CH3C(O)2CHC(CH)O(ads) on Ru(10-11) by rev-vdW-DF2 → shortest C-Ru distance (adsorbate C, surface Ru) 2.05 Å, shortest O-Ru distance (adsorbate O, surface Ru) 2.04 Å, longest carbon-carbon bond length in the adsorbate 1.53 Å, maximum C-O bond length within the adsorbate 1.45 Å